Computed values

formula & case & functional & remark & result \\
\hline
Cu2 adsorbed on CH$_{3}$-terminated α-cristobalite SiO$_{2}$(101) (4.9 Si-CH$_{3}$/nm²) & most stable structure located, not reacted with the substrate & HSE06+D3(BJ)//r2SCAN+rVV10 & the same calculation in r2SCAN+rVV10 missed its lab check & average adatom–adatom binding energy per atom of the cluster, isolated-adatom reference (positive = attractive) 1.12 eV; E_(N−1) + E$_{1}$ − E$_{N}$ (adsorbed clusters and isolated adatom) 2.24 eV; E$_{b}$/n relative to isolated gas-phase atoms (positive = bound) 1.36 eV \\
cluster of 4 Pd atoms on the clean Ti termination of TiN(111) & most stable structure located, not reacted with the substrate & r2SCAN+rVV10 & this method missed its lab check; a larger cell may hold a lower, longer shape; the program warned about an electronic state; the slab's magnetism may be an artefact & average adatom–adatom binding energy per atom of the cluster, isolated-adatom reference (positive = attractive) 0.15 eV; E_(N−1) + E$_{1}$ − E$_{N}$ (adsorbed clusters and isolated adatom) 0.24 eV \\
adsorbed Au cluster of size n = 5 on Ti(0001) & most stable structure located, not reacted with the substrate & RPBE & the same calculation in r2SCAN+rVV10 missed its lab check; the slab's magnetism may be an artefact & average adatom–adatom binding energy per atom of the cluster, isolated-adatom reference (positive = attractive) -0.04 eV; E_(N−1) + E$_{1}$ − E$_{N}$ (adsorbed clusters and isolated adatom) -0.25 eV; per-atom energy with the bulk metal as zero -1.14 eV; E$_{b}$/n relative to isolated gas-phase atoms (positive = bound) 3.60 eV; E$_{frag}$ (3 + 2 atoms, fragments adsorbed) -0.11 eV \\
adsorbed tin cluster of 4 atoms on single-layer MoS$_{2}$ & most stable structure located, not reacted with the substrate & rev-vdW-DF2 & the same calculation in r2SCAN+rVV10 missed its lab check & average adatom–adatom binding energy per atom of the cluster, isolated-adatom reference (positive = attractive) 1.33 eV; E_(N−1) + E$_{1}$ − E$_{N}$ (adsorbed clusters and isolated adatom) 1.94 eV; E$_{frag}$ (2 + 2 atoms, fragments adsorbed) 2.00 eV \\
a 2-atom In cluster on bare α-Al2O3(0001) & lowest form found, unreacted with the surface & PBEsol & the same calculation in r2SCAN+rVV10 missed its lab check & average adatom–adatom binding energy per atom of the cluster, isolated-adatom reference (positive = attractive) 0.42 eV; E_(N−1) + E$_{1}$ − E$_{N}$ (adsorbed clusters and isolated adatom) 0.83 eV; E$_{b}$/n relative to isolated gas-phase atoms (positive = bound) 2.04 eV \\
a 3-atom Co cluster on Si(110), with one H on each top Si atom & lowest form found, including any reaction with the surface & r2SCAN+rVV10 & this method missed its lab check; it reacts with the surface, and a lower structure may well be missing & average adatom–adatom binding energy per atom of the cluster, isolated-adatom reference (positive = attractive) 0.60 eV; E$_{b}$/n relative to isolated gas-phase atoms (positive = bound) 3.55 eV \\
adsorbed tin cluster of 2 atoms on clean distorted cubic TaN(100) & most stable structure located, not reacted with the substrate & r2SCAN+rVV10 & this method missed its lab check; the slab's magnetism may be an artefact; a soft, vacancy-free slab, unlike the real crystal & average adatom–adatom binding energy per atom of the cluster, isolated-adatom reference (positive = attractive) -0.03 eV; E_(N−1) + E$_{1}$ − E$_{N}$ (adsorbed clusters and isolated adatom) -0.06 eV; E$_{b}$/n relative to isolated gas-phase atoms (positive = bound) 3.52 eV \\
a 2-atom Pd cluster on Ru(0001), with a quarter layer of O in hcp hollows (2×2) & lowest form found, unreacted with the surface & r2SCAN+rVV10 & this method missed its lab check; the slab's magnetism may be an artefact & average adatom–adatom binding energy per atom of the cluster, isolated-adatom reference (positive = attractive) 0.04 eV; E_(N−1) + E$_{1}$ − E$_{N}$ (adsorbed clusters and isolated adatom) 0.08 eV; E$_{b}$/n relative to isolated gas-phase atoms (positive = bound) 3.73 eV \\
a 2-atom Ir cluster on bare AlN(10-10) & lowest form found, unreacted with the surface & r2SCAN+rVV10 & this method missed its lab check & average adatom–adatom binding energy per atom of the cluster, isolated-adatom reference (positive = attractive) 1.02 eV; E_(N−1) + E$_{1}$ − E$_{N}$ (adsorbed clusters and isolated adatom) 2.03 eV; per-atom energy with the bulk metal as zero 2.72 eV; E$_{b}$/n relative to isolated gas-phase atoms (positive = bound) 4.86 eV \\
a 2-atom In cluster on monolayer WSe2 & lowest form found, unreacted with the surface & r2SCAN+rVV10 & this method missed its lab check & average adatom–adatom binding energy per atom of the cluster, isolated-adatom reference (positive = attractive) 0.30 eV; E_(N−1) + E$_{1}$ − E$_{N}$ (adsorbed clusters and isolated adatom) 0.61 eV; E$_{b}$/n relative to isolated gas-phase atoms (positive = bound) 1.21 eV \\
adsorbed Zn cluster of size n = 3 on W(110) & most stable structure located, not reacted with the substrate & RPBE & the same calculation in r2SCAN+rVV10 missed its lab check & average adatom–adatom binding energy per atom of the cluster, isolated-adatom reference (positive = attractive) 0.08 eV; E_(N−1) + E$_{1}$ − E$_{N}$ (adsorbed clusters and isolated adatom) 0.16 eV; per-atom energy with the bulk metal as zero -0.47 eV; E$_{b}$/n relative to isolated gas-phase atoms (positive = bound) 1.21 eV \\
adsorbed Nb cluster of size n = 3 on Cu(111) & most stable structure located, not reacted with the substrate & r2SCAN+rVV10 & this method missed its lab check & average adatom–adatom binding energy per atom of the cluster, isolated-adatom reference (positive = attractive) 1.52 eV; E_(N−1) + E$_{1}$ − E$_{N}$ (adsorbed clusters and isolated adatom) 2.20 eV; per-atom energy with the bulk metal as zero 1.82 eV; E$_{b}$/n relative to isolated gas-phase atoms (positive = bound) 4.94 eV \\
Ru_5 cluster on graphene & most stable structure located, not reacted with the substrate & rev-vdW-DF2 & the same calculation in r2SCAN+rVV10 missed its lab check & average adatom–adatom binding energy per atom of the cluster, isolated-adatom reference (positive = attractive) 2.19 eV; E_(N−1) + E$_{1}$ − E$_{N}$ (adsorbed clusters and isolated adatom) 3.58 eV; per-atom energy with the bulk metal as zero 3.14 eV; E$_{b}$/n relative to isolated gas-phase atoms (positive = bound) 4.02 eV; E$_{frag}$ (3 + 2 atoms, fragments adsorbed) 4.61 eV \\
ZrN(100)-supported Rh_3 cluster (bare support) & most stable structure located, not reacted with the substrate & r2SCAN+rVV10 & this method missed its lab check & average adatom–adatom binding energy per atom of the cluster, isolated-adatom reference (positive = attractive) 0.36 eV; per-atom energy with the bulk metal as zero 0.87 eV; E$_{b}$/n relative to isolated gas-phase atoms (positive = bound) 4.92 eV \\